Calculated properties

* cesium scandium tungsten oxide CsScW2O8 in #164: AMSET (on r2SCAN's bands) electron mobility (μe) in the PD 8.6 cm2/V·s, μp in the photodiode 1.7 cm2/V·s
* chalcopyrite magnesium silicon arsenide: AMSET (on HSE06's bands) electron mobility (μe) in the PD 404.0 cm2/V·s, μp in the photodiode 339.3 cm2/V·s
* KNbCl6 in C2/c: AMSET (on r2SCAN's bands) electron mobility (μe) in the PD 0.8 cm2/V·s, μp in the photodiode 0.4 cm2/V·s
* lithium metazirconate in #12: AMSET (on r2SCAN's bands) electron mobility (μe) in the PD 23.1 cm2/V·s, μp in the photodiode 7.5 cm2/V·s
* copper aluminum sulfide in #166, wavelength: 250, thickness: 2000, diameter: 50, bias: 3, gap: HSE06, bands: semilocal: AMSET (on r2SCAN's bands) electron mobility (μe) in the PD 227.2 cm2/V·s, μp in the photodiode 62.6 cm2/V·s
* tetraindium tritelluride in #58: AMSET (on r2SCAN's bands) electron mobility (μe) in the PD 296.4 cm2/V·s, μp in the photodiode 204.7 cm2/V·s
* GeSiO4 in P3121, wavelength: 193, thickness: 2000, diameter: 80, bias: 5, gap: HSE06, bands: semilocal: AMSET (on r2SCAN's bands) electron mobility (μe) in the PD 76.3 cm2/V·s, μp in the photodiode 2.8 cm2/V·s
* Cd4Te3Se in Pmm2: AMSET (on r2SCAN's bands) electron mobility (μe) in the PD 630.0 cm2/V·s, μp in the photodiode 47.0 cm2/V·s
* sodium metaborate in #167, wavelength: 248, thickness: 2000, diameter: 50, bias: 3, gap: HSE06, bands: semilocal, hole mobility: 0.5: AMSET (on r2SCAN's bands) (remark: with an input set by hand) electron mobility (μe) in the PD 12.7 cm2/V·s
* sulvanite-type copper vanadium telluride: AMSET (on r2SCAN's bands) electron mobility (μe) in the PD 26.9 cm2/V·s, μp in the photodiode 325.5 cm2/V·s
* TlGaTe2 in I4/mcm: AMSET (on r2SCAN's bands) electron mobility (μe) in the PD 32.4 cm2/V·s, μp in the photodiode 23.1 cm2/V·s
* InGaO3 II: AMSET (on r2SCAN's bands) electron mobility (μe) in the PD 350.9 cm2/V·s, μp in the photodiode 8.0 cm2/V·s
* silver indium gallium oxide Ag2InGaO4 in #166, wavelength: 355, thickness: 2000, diameter: 80, bias: 5, gap: HSE06, bands: semilocal: AMSET (on r2SCAN's bands) electron mobility (μe) in the PD 213.2 cm2/V·s, μp in the photodiode 22.7 cm2/V·s
* silver tellurite in #14: AMSET (on r2SCAN's bands) electron mobility (μe) in the PD 10.4 cm2/V·s, μp in the photodiode 1.7 cm2/V·s
* 24R-silicon carbide: AMSET (on r2SCAN's bands) electron mobility (μe) in the PD 1097.2 cm2/V·s, μp in the photodiode 340.4 cm2/V·s
* pyrite-type platinum diphosphide in #205: AMSET (on r2SCAN's bands) electron mobility (μe) in the PD 1116.7 cm2/V·s, μp in the photodiode 1550.1 cm2/V·s
* BeSiAsP in #24, wavelength: 940, thickness: 600, diameter: 5, bias: 1.2, gap: HSE06, bands: hse06: AMSET (on HSE06's bands) electron mobility (μe) in the PD 1165.3 cm2/V·s, μp in the photodiode 763.5 cm2/V·s
* K5Te3 in I4/m, wavelength: 850, thickness: 1500, diameter: 30, bias: 3, gap: HSE06, bands: hse06, hole mobility: 1.5: AMSET (on HSE06's bands) (remark: with an input set by hand) electron mobility (μe) in the PD 17.6 cm2/V·s
* ordered Sr0.8Ca0.2O in #87, wavelength: 193, thickness: 2000, diameter: 50, bias: 3, gap: HSE06, bands: semilocal: AMSET (on r2SCAN's bands) electron mobility (μe) in the PD 37.7 cm2/V·s, μp in the photodiode 6.0 cm2/V·s
* calcium gold nitride Ca5Au2N4 in #130: AMSET (on r2SCAN's bands) electron mobility (μe) in the PD 15.8 cm2/V·s, μp in the photodiode 2.7 cm2/V·s
* NaInP2Se6 in #43, wavelength: 213, thickness: 1000, diameter: 30, bias: 2, gap: HSE06, bands: semilocal: AMSET (on r2SCAN's bands) electron mobility (μe) in the PD 10.7 cm2/V·s, μp in the photodiode 1.7 cm2/V·s
* Ba3Si2B6O16 in P-1: AMSET (on r2SCAN's bands) electron mobility (μe) in the PD 15.6 cm2/V·s, μp in the photodiode 0.3 cm2/V·s
* ordered Mg0.6Hg0.4Se in #119, wavelength: 940, thickness: 600, diameter: 5, bias: 1.2, gap: HSE06, bands: hse06, shift: -0.13: AMSET (on HSE06's bands) (remark: with an input set by hand) electron mobility (μe) in the PD 143.6 cm2/V·s, μp in the photodiode 9.5 cm2/V·s
* lithium strontium lanthanum fluoride LiSrLaF6 in #143: AMSET (on r2SCAN's bands) electron mobility (μe) in the PD 0.1 cm2/V·s, μp in the photodiode 0.9 cm2/V·s
* scheelite-type silver pertechnetate: AMSET (on r2SCAN's bands) electron mobility (μe) in the PD 7.1 cm2/V·s, μp in the photodiode 0.8 cm2/V·s
* Ag2HgSiTe3Se in #1, wavelength: 940, thickness: 600, diameter: 5, bias: 1.2, gap: HSE06, bands: hse06: AMSET (on HSE06's bands) electron mobility (μe) in the PD 245.6 cm2/V·s, μp in the photodiode 34.6 cm2/V·s
* monoclinic Cu2SiS3: AMSET (on r2SCAN's bands) electron mobility (μe) in the PD 473.6 cm2/V·s, μp in the photodiode 39.1 cm2/V·s
* Nb3Se5Br7 in P21/m: AMSET (on r2SCAN's bands) electron mobility (μe) in the PD 1.5 cm2/V·s, μp in the photodiode 5.6 cm2/V·s
* In2Te2S in #44: AMSET (on r2SCAN's bands) electron mobility (μe) in the PD 197.4 cm2/V·s, μp in the photodiode 37.1 cm2/V·s
* potassium bismuth oxide K3BiO4 in #2: AMSET (on r2SCAN's bands) electron mobility (μe) in the PD 11.9 cm2/V·s, μp in the photodiode 0.5 cm2/V·s
* CaAl2O4 in P21/m: AMSET (on r2SCAN's bands) electron mobility (μe) in the PD 18.2 cm2/V·s, μp in the photodiode 24.4 cm2/V·s
* Cu2SiTe3 in #9: AMSET (on r2SCAN's bands) electron mobility (μe) in the PD 415.2 cm2/V·s, μp in the photodiode 783.9 cm2/V·s